Simulation summary

crystal & space group & theory & result \\
\hline
Hg$_5$S$_4$Te & P3m1 & Stillinger-Weber (force field) & Voigt–Reuss–Hill shear modulus 20.13 GPa; isotropic Young's modulus in the Voigt–Reuss–Hill (VRH) scheme 54.48 GPa; elastic stiffness c11 88.13 GPa; elastic stiffness c12 49.51 GPa; elastic stiffness c13 46.17 GPa; elastic stiffness c33 96.60 GPa \\
Li$_3$NbV$_2$Co$_3$Al$_3$ & Imm2 & PET-OMat-S+D3(BJ) (machine-learned potential) & Voigt–Reuss–Hill shear modulus 96.34 GPa; isotropic Young's modulus in the Voigt–Reuss–Hill (VRH) scheme 237.7 GPa; highest Gamma-point phonon wavenumber of the calculated cell 561.9 cm^-1; enthalpy of mixing ΔH$_{mix}$ from the F$\bar{4}$3m end members LiNbCoAl and LiVCoAl 8.775 meV/atom; Voigt-Reuss-Hill Poisson ratio ν$_{VRH}$ 0.234; polycrystalline P-wave velocity 7.100 km s⁻¹ \\